DFT results

According to r²SCAN+rVV10, a shorted capacitor of polar (Pca21) Hf0.5Zr0.5O2 (001) between Mo(110) electrodes (8 cation planes thick, ordered alloy, bcc Mo strained to fit the film, abrupt single-domain model, polarization counted from cubic fluorite, polarized from bottom to top, with one added O atom in the top electrode, one per 79 Å², neutral cell, planes counted from the interface that the polarization points away from) (remark: not checked against measurements) has a band shift ΔE in cation layer 7 (defective minus pristine, Fermi levels aligned) of -0.03 eV and a band shift ΔE in cation layer 8 (defective minus pristine, Fermi levels aligned) of -0.07 eV.